hydroxylated α-Al2O3(1-102), with 4.1 terminal OH and 4.1 bridging OH per nm², surface Al atom (bonded to 5 O; 1.8 Å below the surface's top heavy atom; one of 5 alike) by r2SCAN ΔSCF on r2SCAN+rVV10 geometries (remark: its calibration, in a metal, may not carry over) => Al 2p3/2 BE (vs. E_vac, one-point calibration to experiment) 79.44 eV
pristine RuAl (110) facet, Al atom (bonded to H and N, and to 2 Ru of the surface) of intact adsorbed AlH3(NMe3), adsorbate coverage of 1.00 per nm² by PBEsol ΔSCF on r2SCAN+rVV10 geometries (remark: its lab check passed, but had no case like this; partly dissociated, with a bond stretched by over 18%; its calibration, in a metal, may not carry over) => BE(Al 2p3/2) relative to the Fermi edge with single-line experimental calibration 72.71 eV
pristine NiAl (110) facet, surface Al atom (bonded to 6 Ni and 2 Al, and to C and Al of the adsorbate; 0.3 Å above the adsorbate-free surface's top heavy atom) beside intact adsorbed AlEt3, adsorbate coverage of 1.08 per nm² by r2SCAN ΔSCF on r2SCAN+rVV10 geometries (remark: its lab check passed, but had no case like this; its calibration, in a metal, may not carry over) => BE(Al 2p3/2) relative to the Fermi edge with single-line experimental calibration 72.62 eV
clean C54-TiSi2(001) slab, Al atom (bonded to 3 C, and to Si and Ti of the surface) of intact adsorbed AlEt3, adsorbate coverage of 0.64 per nm² by RPBE ΔSCF on r2SCAN+rVV10 geometries (remark: its lab check passed, but had no case like this; the thin slab distorts; the surface is metastable, as it has a lower form; its calibration, in a metal, may not carry over) => BE(Al 2p3/2) relative to the Fermi edge with single-line experimental calibration 72.40 eV
bare Cu(111), Al atom (in C3H11AlN; bonded to 2 H and N, and to 3 Cu of the surface) of reacted AlH3(NMe3) (split into C3H11AlN (on Cu) and H (on Cu)), coverage 1.14 per nm² by r2SCAN ΔSCF on r2SCAN+rVV10 geometries (remark: its lab check passed, but had no case like this; its calibration, in a metal, may not carry over; other products may be lower) => BE(Al 2p3/2) relative to the Fermi edge with single-line experimental calibration 72.98 eV
amorphous SiO2 with 4.1 Si-CH3 groups/nm², Al atom (bonded to 3 C, and to O of the surface) of intact adsorbed AlMe3, adsorbate coverage of 0.69 per nm² by r2SCAN ΔSCF on r2SCAN+rVV10 geometries (remark: its lab check passed, but had no case like this; one small patch, and a learned potential made the glass; its calibration, in a metal, may not carry over; at best metastable, as a reacted form is lower) => Al 2p3/2 core-level binding energy (CLBE, from the surface's pre-adsorption vacuum level, aligned to one measured peak) 77.30 eV
clean (111) surface of aluminum, surface Al atom (bonded to 9 Al, and to In of the adsorbate; 0.1 Å above the adsorbate-free surface's top heavy atom; one of 2 alike) beside reacted InMe3 (split into C2H6In (on Al) and CH3 (on Al)), adsorbate coverage of 0.91 per nm² by PBEsol ΔSCF on r2SCAN+rVV10 geometries (remark: its lab check passed, but had no case like this; other products may be lower) => BE(Al 2p3/2) relative to the Fermi edge with single-line experimental calibration 72.58 eV, Al 2p3/2 core-level shift with respect to the substrate line -0.06 eV
AlN(0001), with NH2 on three in four of the top Al atoms and NH3 on the rest, Al atom (bonded to 3 Cl, and to 3 N of the surface) of intact adsorbed AlCl3, coverage 1.00 per nm² by PBEsol ΔSCF on r2SCAN+rVV10 geometries (remark: its lab check passed, but had no case like this; the slab has an unscreened polarization field; the slab's own field lowers the top's lines by roughly 0.55 eV against the substrate's; its calibration, in a metal, may not carry over) => Al 2p3/2 core-level binding energy (CLBE, from the surface's pre-adsorption vacuum level, aligned to one measured peak) 77.39 eV
2×1-reconstructed Si(100) slab with both atoms of every dimer singly Cl-terminated, Al atom (in C2H6Al; bonded to 2 C, and to Cl of the surface) of reacted AlMe3 (split into C2H6AlCl (with Cl from the slab, with no bond to the surface) and CH3 (on Si)), adsorbate coverage of 0.85 per nm² by r2SCAN ΔSCF on r2SCAN+rVV10 geometries (remark: its lab check passed, but had no case like this; its calibration, in a metal, may not carry over; other products may be lower) => Al 2p3/2 core-level binding energy (CLBE, from the surface's pre-adsorption vacuum level, aligned to one measured peak) 79.32 eV
Ru(0001)-(2×2) with 0.25 ML of O in hcp sites, Al atom (bonded to 2 C and Cl, and to O of the surface) of intact adsorbed AlMe2Cl, adsorbate coverage of 0.99 per nm² by RPBE ΔSCF on r2SCAN+rVV10 geometries (remark: its lab check passed, but had no case like this; its calibration, in a metal, may not carry over) => BE(Al 2p3/2) relative to the Fermi edge with single-line experimental calibration 72.92 eV